Simulation summary

PBE predicts that the point defect Bi$_{\mathrm{Pb}}$ in orthorhombic PbSi$_{3}$Ge$_{4}$ in Amm2 (site fraction 1/4) has a theoretical electronic gap between occupied and empty levels of 0.000 eV.